First-principles data

Compound, Symmetry, Method, Result
orthorhombic TlO(OH), Pmn21, r²SCAN, density 8.70 g/cm³; energy above competing phases -1 meV/atom
cubic PtAsS, P213, r²SCAN, density 9.35 g/cm³; energy above competing phases 72 meV/atom; cohesive energy 4.28 eV/atom; states at Fermi level 0.54 per eV per atom